DFT results

CaY<sub>2</sub>Br<sub>6</sub> in C2/m, no. 12
functional: rev-vdW-DF2
theoretical density: 4.17 g/cm^3
signed distance to the hull of all other phases (positive above): 78 meV/atom

Li<sub>3</sub>Cu<sub>2</sub>O<sub>4</sub> in C2/m, no. 12
functional: r²SCAN
theoretical density: 4.04 g/cm^3
signed distance to the hull of all other phases (positive above): 5 meV/atom
crystal binding energy relative to isolated atoms: 4.08 eV atom⁻¹